Calculated properties

cubic GaAs, Ga-on-As antisite complexed with an As vacancy defect, minimum-energy configuration at every charge state by HSE06 hybrid DFT (remark: a charge isn't stable at this strain) => ΔEf (q = 0) at a hydrostatic volume change ΔV/V0 = +1.5% 32 meV, formation energy shift for q = 0 under +2% in-plane biaxial strain on (001), energetically preferred orientation -31 meV